DFT results

Within Stillinger-Weber (force field), Cd6Se5S (P31m) is found to have an energy of mixing from CdS and CdSe in the P63mc structure of 1.847 meV/atom.
Within LDA (VWN), gallium vanadate (I-4) is found to have a theoretical smallest direct gap of 3.658 eV.